DFT results

## diamond-cubic Ge (Fd-3m), substitutional magnesium, at the measured lattice, charge -1, spin 1/2, about Cs symmetry
PBEsol on HSE06 geometries results
remark: not fully relaxed; probably depends on the cell's size; sensitive to the k-mesh
N↑ − N↓ summed over all Ge atoms: 0.95 electrons
N↑ − N↓ summed over all Mg atoms: 0.05 electrons

## tetragonal GeO2, complex of nitrogen replacing oxygen and an oxygen vacancy defect, charge 0, spin 1/2, about C2v symmetry
DD-PBE0 on HSE06 geometries results
remark: this charge is never the stable one
N↑ − N↓ summed over all Ge atoms: 0.55 electrons
N↑ − N↓ summed over all N atoms: 0.07 electrons
N↑ − N↓ summed over all O atoms: 0.37 electrons

## zinc blende SiGe, complex of tin replacing germanium and a silicon vacancy defect, an ordered alloy, charge +1, spin 1/2, about Cs symmetry
PBEsol on HSE06 geometries results
remark: sensitive to the k-mesh
N↑ − N↓ summed over all Ge atoms: 0.56 electrons
N↑ − N↓ summed over all Si atoms: 0.42 electrons
N↑ − N↓ summed over all Sn atoms: 0.01 electrons